Within DFT-PBEsol, Na2O6SiTe (#146) is found to have a shear modulus (Hill average) of 50.15 GPa, a Young's modulus (Hill average) of 127.6 GPa, an elastic constant C11 of 256.1 GPa, an elastic constant C12 of 98.94 GPa and an elastic constant C13 of 27.10 GPa.

Cs2Pt3Se4 (cesium platinum selenide) (#69) was studied in MS2, where its computed band gap equals 1.49 eV.

Within TM, intermetallic Y2IrNi3 (#166) is found to have a formation energy of -0.50 eV/atom.

SrLaAgSe3 (Cmcm) was studied in DFT-r2SCAN, where its electron effective mass equals 0.94 m_e.